Computed values

Compound & Case & Theory & Spin population summed over all Ga atoms [electrons] & Spin population summed over all N atoms [electrons] & Spin population summed over all Sc atoms [electrons] \\
\hline
GaN & Va_{Ga}-Sc_{Ga} complex, charge state -1, S = 1, approximately Cs symmetry & r2SCAN on HSE06 geometries & -0.04 & 2.03 & 0.01 \\